DFT results

Within LAK with a full core hole on r2SCAN geometries, an O atom (neighbours Ga at 1.84 Å (which has 4 O), Ga at 1.89 Å (5 O), In at 2.14 Å (6 O)) in amorphous InGaZnO$_4$ (non-defective cell, melt-quench realization 7, spectrum broadened by 1 eV, photon energies calibrated using the experimental ZnO peak) (remark: not checked against measurements; a learned potential made the glass) is found to have an O K-edge absorption cross section at the 1st of 3 peaks of 1.19 Mb, a peak absorption cross section at the oxygen K edge (2nd peak out of 3) of 0.76 Mb and an O K-edge absorption cross section at the 3rd of 3 peaks of 0.51 Mb.
An O atom (neighbours Ga at 1.91 Å (which has 5 O), In at 2.23 Å (6 O), In at 2.25 Å (6 O), In at 2.36 Å (5 O)) in amorphous indium-gallium oxide (3:1 In:Ga) (defect-free, quenched sample 1, rearranged to a lower-energy structure, broadened by 1 eV, energy axis aligned to the experimental ZnO peak) was studied in LAK with a full core hole on r2SCAN geometries (remark: not checked against measurements; a learned potential made the glass), where its O K-edge absorption cross section at the 1st of 2 peaks equals 1.50 Mb and its peak absorption cross section at the oxygen K edge (2nd peak out of 2) equals 0.83 Mb.
Within LAK with a full core hole on r2SCAN geometries, an O atom (neighbours Ga at 1.85 Å (which has 4 O), Ga at 1.92 Å (5 O), Zn at 1.99 Å (4 O)) in amorphous 2:1:2 indium-gallium-zinc oxide (non-defective cell, melt-quench realization 3, spectrum broadened by 1 eV, photon energies calibrated using the experimental ZnO peak) (remark: not checked against measurements; a learned potential made the glass) is found to have an O K-edge absorption cross section at the 1st of 4 peaks of 1.07 Mb, a peak absorption cross section at the oxygen K edge (2nd peak out of 4) of 0.80 Mb, an O K-edge absorption cross section at the 3rd of 4 peaks of 0.68 Mb and an O K-edge absorption cross section at the 4th of 4 peaks of 0.37 Mb.
An O atom (neighbours Zn at 1.96 Å (which has 4 O), In at 2.06 Å (5 O), Zn at 2.07 Å (5 O), Zn at 2.24 Å (5 O)) in amorphous 1:1:4 indium-gallium-zinc oxide (non-defective cell, melt-quench realization 3, spectrum broadened by 1 eV, photon energies calibrated using the experimental ZnO peak) was studied in LAK with a full core hole on r2SCAN geometries (remark: not checked against measurements; a learned potential made the glass), where its O K-edge absorption cross section at the 1st of 3 peaks equals 1.06 Mb, its peak absorption cross section at the oxygen K edge (2nd peak out of 3) equals 0.69 Mb and its O K-edge absorption cross section at the 3rd of 3 peaks equals 0.67 Mb.